First-principles data

| Compound | Space group | Case | Method | Remark | Result |
|---|---|---|---|---|---|
| one Ti adatom on freestanding perfect h-BN monolayer with the in-plane lattice expanded by 4% biaxially | - | - | rev-vdW-DF2 on r²SCAN+rVV10 geometries | not checked against measurements; assumes that the spin changes freely | barrier to pass through the sheet from where it lands 2.98 eV |
| wz-ZnO | - | (0001) film, equibiaxial in-plane strain +2%, uniformly polarized single domain | LDA | not checked against measurements | piezoelectric constant e33 1.60 C/m²; piezoelectric constant e31 -0.52 C/m²; piezoelectric constant e15 -0.46 C/m²; piezoelectric constant e31,f of a clamped film -1.44 C/m² |
| chlorine-for-sulfur substitution paired with a neighbouring sulfur vacancy within the same sulfur sublayer of free-standing 1L 2H-WS₂ | - | - | HSE06 | not checked against measurements | binding energy (positive if they attract) (between neutral defects) 0.54 eV |
| P42/nmc tetragonal ZrO₂ containing 6.25% silicon on the metal sites | - | epitaxially strained to the (001) plane of the polar phase at -1% biaxial strain, in its own lowest-energy orientation, single Zr₃₀Si₂O₆₄ SQS | r2SCAN | not checked against measurements; the tetragonal cell is distorted, and is tetragonal only on average | mean optical permittivity 4.92 |
| gas-phase dissociative electron attachment e⁻ + IrMe(CO)2 → Ir(CO)2 + CH3⁻ | - | - | r²SCAN-D4//ωB97X-D3(BJ) | not checked against measurements | thermochemical threshold energy at 0 K 2.50 eV |
| SiMe2(NMe2)2 adsorbed on bare bixbyite In2O3(111) | - | coverage 0.56 per nm², intact | rev-vdW-DF2//r²SCAN+rVV10 | not checked against measurements | adsorption energy (negative if bound) -1.41 eV |
| reaction Mo((CH3)3CN)2(N(CH3)2)2* → Mo((CH3)3CN)(N(CH3)2)2* + (CH3)3CN* on Mo(110) precovered with 9.1 H per nm² | - | A = 1.75 nm² | rev-vdW-DF2 | - | Mo-N distance in the transition state (breaking bond) 3.52 Å; magnitude of the transition state's imaginary frequency (rigid slab) 109 cm-1; net Bader charge on the adsorbate in the transition state -1.49 e; zero-point correction to the forward barrier -0.02 eV |
| monoclinic HfO₂(1̄11) hydroxylated to 2.3 bridged and 2.3 terminal OH groups/nm² | - | surface Hf atom (bonded to 6 O, and to Cl of the adsorbate; 1.9 Å below the adsorbate-free surface's top heavy atom; one of 2 alike) beside intact adsorbed MoOCl4, areal coverage of 0.76 per square nanometer | r²SCAN+rVV10 | partly dissociated, with a bond stretched by over 18%; a bond of the surface opens | shortest bond length Hf-O 2.03 Å; longest bond length Hf-O 2.26 Å; bond length Hf-Cl (to the adsorbate) 2.72 Å |
| Si₃N₄(101̄0) (β phase, clean starting surface, 0.8 replacements nm⁻², each 2 N by 3 O) | - | reaction 2 N(surface) + 3/2 O2(g) → 3 O(surface) + N2(g), cell area 1.32 nm² | HSE06//r²SCAN+rVV10 | not checked against measurements; a rebuilt layer, which a real surface needn't reach | mean reaction energy (from zero up to this coverage) -12.61 eV |
| methylated amorphous SiO₂ with 2.8 Si-CH₃/nm² and 1.4 OH/nm² (model of SiOCH) | - | inhibitor layer of butanoic acid (bound by nPrCOOH + OH* → C4H7O2* + H2O), supercell area of 1.45 nm² | r²SCAN+rVV10 | this method missed its lab check on layers' densities and losses; another form might fill its gaps; one patch of a glass that a learned potential made; the slab may have a lower form | reaction energy per added molecule (from 0 to 0.7 per nm²) -0.14 eV; reaction energy per added molecule (from 0.7 to 1.4 per nm²) 0.77 eV |
| trigonal N1 Ta2 | P3̄1m | vacancy-mediated ruthenium diffusion, Ta-site substitutional–vacancy pair, vacancy also on the Ta site | r2SCAN | not checked against measurements; activation energies built on it missed their lab check | migration barrier (within the (001) plane) 3.44 eV; upper bound on the migration barrier (in all three dimensions) 3.62 eV; top of the highest hop in which the guest moves (above the lowest guest-vacancy pair) 2.69 eV |
| amorphous SiOC (9 at.% C, no H, modeled as Si₄₂C₁₀O₆₄) | - | one Ar atom, in the ring of 9 Si and 9 O forming one cell's limiting constriction, whose centre lies 2.46 Å from the nearest atom of the undistorted network, shortest contact 2.61 Å for Ar···O | r²SCAN+rVV10 | not checked against measurements; the glass is a bond-switching model | barrier to permeation (highest point of the easiest path through the glass, relative to the free gas) 0.52 eV; barrier to diffusion (highest point of the easiest path through the glass, relative to the lowest site) 0.79 eV; zero-point correction to the barrier to permeation 0.02 eV |
| gallium zinc oxide (amorphous, 1 Ga per 2 Zn) | - | O atom (bonded to 1 Ga and 3 Zn at 1.84 to 2.45 Å), pristine structure from quench run 2 | HSE06 on r²SCAN geometries | such values missed their lab check; a learned potential made the glass | quadrupole coupling C_Q of ¹⁷O -4.07 MHz |
| dissociative electron ionisation of an isolated YCl₂Br molecule giving neutral YClBr, Cl⁺ and 2 outgoing electrons | - | - | B2GP-PLYP-D3(BJ)//ωB97X-D3(BJ) | not checked against measurements | thermochemical threshold energy at 0 K 18.11 eV |
| gas-phase dissociation MoO(acac)2⁻ → Mo(acac)2 + O⁻ | - | acac: acetylacetonato | ωB97M-V//ωB97X-D3(BJ) | not checked against measurements; a ground state's spin is unsure | dissociation energy at 0 K 4.89 eV |
| reaction [Co(H₂O)₆]³⁺ + SO₄²⁻ ⇌ [Co(SO₄)(H₂O)₅]⁺ + H₂O in aqueous solution | - | ligand, in any protonation state: sulfate | DLPNO-CCSD(T)/CBS//B3LYP-D4 plus ωB97M-V/SMD solvation with no outer waters | the same calculation in ωB97M-V/SMD missed its lab check; the method's mean absolute error on like measurements is 9.5 log units | log10 of the binding constant at 25 °C 23.1 |
| amorphous InGaZnO₄ generated with a cooling rate of 3 K/ps | - | O atom (bonded to 1 In, 1 Ga and 1 Zn; 3.33 Å from the defect) at an O vacancy holding one H (charge -1; as H on metal; the missing O was bonded to 2 In and 1 Zn; nearest metals Zn at 1.4 Å, Ga at 1.5 Å, In at 2.4 Å, Zn at 2.9 Å and Zn at 3.5 Å) | HSE06 on r²SCAN geometries | such values missed their lab check; a learned potential made the glass; metals trap two of the electrons, and in HSE06 such forms are almost never as stable as charge +1 | quadrupole coupling C_Q of ¹⁷O 5.44 MHz |
| the reaction SiH3I* → SiH3* + I* on Si-terminated CoSi2(111) | - | - | harmonic transition-state theory on optB88-vdW//rev-vdW-DF2 | the same calculation in rev-vdW-DF2 missed its lab check on barriers | log10 of the forward rate constant in s⁻¹ (200 °C) 5.9; log10 of the forward rate constant in s⁻¹ (300 °C) 6.9; log10 of the forward rate constant in s⁻¹ (400 °C) 7.7; log10 of the backward rate constant in s⁻¹ (300 °C, per site at unit coverages) -1.8; log10 of the reaction probability per collision from the gas (300 °C) -4.9 |
| diffusion of the O vacancy along the (-111) twin boundary in monoclinic ZrO2 | - | q = +2 e | HSE06 | not checked against measurements; no finite-size charge correction; the two grains differ in potential | migration barrier (along [101]) 0.85 eV; migration barrier (in the plane, perpendicular to [101]) 1.06 eV; migration barrier in the easiest direction minus the bulk's 0.10 eV |
| an N vacancy near the interface of pseudomorphic Al0.25Ga0.75N on GaN(0001) | - | 4.2 Å into the GaN from interface 1, the Ga face, (0001), of GaN against Al0.25Ga0.75N, at a site bonded to 4 Ga | HSE06 | one site in one model | net spin moment (charge state +1) 0.00 μB; shortest distance across the vacancy, Ga-Ga (charge state +1) 3.21 Å |
| gaseous COF2 | - | name: carbonyl fluoride | ωB97M-V//ωB97X-D3(BJ) | - | change in the cation's energy on relaxing from the neutral's geometry -0.66 eV |
| Cl_O in amorphous In-Zn oxide (In:Zn = 1:2) | - | O site originally coordinated by two Zn (1.96, 2.03 Å) and two In (2.06, 2.46 Å), Fermi level at the CBM, relative to ½Cl₂ and ½O₂ | r2SCAN | a learned potential made the glass; not checked against measurements; one site in one model; the ion has left its site, so it's more like an interstitial near a neutral vacancy; in a larger cell the conduction band may take its electrons | formation energy (charge -1) 2.12 eV |
| amorphous In-Ga-Zn oxide (In:Ga:Zn = 1:3:2) | - | Ga atom (neighbours O at 1.85, 1.89 and 1.92 Å; nearest metal Ga at 2.85 Å; 1.82 Å from the defect) with the most spin in its sphere at an O vacancy holding one H (charge 0; as H on metal; the missing O was bonded to 2 Ga and 1 Zn; nearest metals Ga at 1.7 Å, Ga at 1.8 Å, Zn at 2.0 Å, Ga at 3.5 Å and Zn at 3.6 Å) | LAK on r²SCAN geometries | a learned potential made the glass; this form is never the stable one in HSE06 | net s spin on the atom (in its PAW sphere) 0.154 electrons; net p spin on the atom (in its PAW sphere) 0.132 electrons; net d spin on the atom (in its PAW sphere) -0.002 electrons |
| elementary step Al(CH₃)F* → Al(CH₃)* + F* at the Al/Ni-terminated (110) surface of NiAl | - | - | optB88-vdW//rev-vdW-DF2 | the same calculation in rev-vdW-DF2 missed its lab check; the top lies below the separated reactants or products | activation barrier from the adsorbed reactant 0.69 eV |
| bare Ru(0001) slab | - | reaction Ru(EtCp)2 → C14H17Ru* + H* (by C-H scission; Ru(EtCp)2 = bis(ethylcyclopentadienyl)ruthenium) at a full inhibitor layer of (dimethylamino)trimethylsilane (bound by SiMe3(NMe2) → SiC5H14N* + ½ H2; 1.9 per nm²), less one molecule per cell,, supercell area of 1.57 nm² | r²SCAN+rVV10 | an unconfirmed saddle | reacting C-H distance at the transition state 1.40 Å; reacting H-Ru distance at the transition state 1.73 Å; reacting C-Ru distance at the transition state 2.20 Å |
| amorphous Al2O3 with 7.2 OH per nm² | - | reaction Mo(CO)6 → Mo(CO)5* + CO at a full inhibitor layer of pyridine (bound by pyridine → pyridine*; 0.9 per nm²), 1.11 nm² cell, gas at 10 Pa | transition-state theory on HSE06-D3(BJ)//r²SCAN+rVV10 | not checked against measurements; one patch of a glass that a learned potential made; the slab has a lower form; with estimated vibrations | Arrhenius activation energy of the reaction from the adsorbed state (250 °C) 1.15 eV; log10 of the rate constant of the reaction from the adsorbed state in s⁻¹ (250 °C) 1.2; log10 of the reverse rate constant in s⁻¹ (250 °C) 6.4; log10 of the reaction probability per collision (250 °C) -6.7 |
| amorphous MoO₃ with 4.1 OH/nm² (model of the native oxide on Mo) | - | reaction OH* + aniline → NHPh* + H2O, 1.46 nm² supercell, gas pressure 10 Pa | transition-state theory on optB88-vdW//r²SCAN+rVV10 | r2SCAN+rVV10 missed its lab check on sticking probabilities; an electron probably moves on adsorption; an upper limit; one patch of a glass that a learned potential made; the adsorbed molecule is an ion; with estimated vibrations | log10 of the net rate per site in s⁻¹, ignoring competing reactions (150 °C) -4.2; log10 of the net rate per site in s⁻¹, ignoring competing reactions (250 °C) -3.3; log10 of the net rate per site in s⁻¹, ignoring competing reactions (350 °C) -2.9; log10 of the net rate per site in s⁻¹, ignoring competing reactions (450 °C) -2.5 |
| zinc-blende InP | F4̄3m | Ga_P center, charge -2, atom: P with 4 In at 2.53 to 2.60 Å, 4.2 Å from the defect | HSE06 ΔSCF on r²SCAN geometries | such values missed their lab check, which had only other elements; one k-point can split like atoms by about 0.3 eV | core-level P 2p binding-energy shift (relative to the perfect crystal) -0.59 eV |
| diamond cubic Si | - | Crᵢ center, defect charge +1, spin moment 5 μ_B, concentration 1·10²⁰ cm⁻³, neglecting scattering by free electrons and holes | r²SCAN + T-matrix and Boltzmann transport | this method missed its lab check on dopants that give free carriers; leaves out scattering by the defect's spin or reorientation | lattice thermal conductivity at 300 K (with only the defect's force-constant change, as if it had no mass) 138 W/(m K) |
| Hf(OtBu)4 adsorbed on TiN(111), with a full layer of NH in the places of the next N | - | molecular adsorption, coverage 0.68 nm⁻² | r²SCAN+rVV10 | an idealized termination | net Bader charge on the adsorbate -0.01 e; work function change on adsorption -0.28 eV |
| gaseous SiHFBrI | - | name: bromofluoroiodosilane | B2GP-PLYP-D3(BJ)//ωB97X-D3(BJ) | - | vertical ionization energy 10.11 eV; adiabatic ionization energy 9.84 eV |
| wurtzite GaN | P63mc | interstitial Ag, net spin 1 μB at charge +2 and 0 μB at charge +1 | r2SCAN | one charge would lose its carrier to a band; such barriers missed their lab check, and real ones can be far lower | classical capture barrier from the configuration-coordinate curves (hole capture at charge +1) 0.18 eV |